Calculated properties

Compound  Symmetry  System  Theory  Remark  Result  observed
As1 Au1 F4  No. 65  -  PET-MAD-S 1.6+D3(BJ) (machine-learned potential)  -  lowest optical phonon frequency at Γ (imaginary shown as negative) -270.9 cm-1  -
B2 C1 S1  No. 160  P = 1.5 GPa  DFT-PBEsol  -  lowest optical phonon frequency at Γ (imaginary shown as negative) 278.6 cm-1  -
Au3 Cd1  No. 221  P = 3 GPa  AM05  -  lowest optical phonon frequency at Γ (imaginary shown as negative) 81.59 cm-1  -
AuCuFe2P2  P-4m2  -  MACE-MPA-0 (machine-learned potential)  -  lowest optical phonon frequency at Γ (imaginary shown as negative) -100.7 cm-1  -
N1 Ti2  No. 164  -  DFT-PBEsol  -  lowest optical phonon frequency at Γ (imaginary shown as negative) 196.2 cm-1  -
As2 In7 P5  No. 44  Imm2 site ordering, fraction of unlike pairs = 29%  PET-OMat-S (machine-learned potential)  -  lowest optical phonon frequency at Γ (imaginary shown as negative) 39.38 cm-1  -
Al1 As8 B7  No. 187  -  GFN1-xTB (tight binding)  -  lowest optical phonon frequency at Γ (imaginary shown as negative) -256.1 cm-1  -
rutile SnO2  P42/mnm  -  PET-OMat-S (machine-learned potential)  -  lowest optical phonon frequency at Γ (imaginary shown as negative) 19.30 cm-1  -
Ge1 Si1  No. 156  biaxially strained by +2% in the (10-10) plane, cell otherwise fixed  Tersoff (force field)  -  lowest optical phonon frequency at Γ (imaginary shown as negative) 103.1 cm-1  -
Ag1 La1 O6 Ti2  No. 123  -  MACE-MPA-0+D3(BJ) (machine-learned potential)  -  lowest optical phonon frequency at Γ (imaginary shown as negative) 55.37 cm-1  -
Pd2AuAg  C2/m  -  EAM (force field)  -  lowest optical phonon frequency at Γ (imaginary shown as negative) 72.98 cm-1  -
tetragonal BaTiO3  P4mm  -1.5% biaxial strain in the (001) plane  rigid-ion Morse (force field)  doubtful  lowest optical phonon frequency at Γ (imaginary shown as negative) 194.4 cm-1  -
YNi4Al8  I4/mmm  -  PET-OMat-S (machine-learned potential)  -  lowest optical phonon frequency at Γ (imaginary shown as negative) 94.76 cm-1  -
Cd4 P2 Se1  No. 187  -  PET-OMAD-S (machine-learned potential)  -  lowest optical phonon frequency at Γ (imaginary shown as negative) -67.34 cm-1  -
MgCd2ZnSe4  I-4  -  PET-OMAD-S+D3(BJ) (machine-learned potential)  -  lowest optical phonon frequency at Γ (imaginary shown as negative) 43.95 cm-1  -
YPO4  I41/amd  on the lattice of ScPO4  DFT-PBEsol  -  lowest optical phonon frequency at Γ (imaginary shown as negative) -108.3 cm-1; average electronic part of the relative permittivity 3.428; mean long-wavelength refractive index 1.851; optical birefringence (extraordinary minus ordinary) 0.081  unstrained YPO4 (I41/amd): refractive index = 1.72; unstrained YPO4 (xenotime, I41/amd): size of the birefringence = 0.096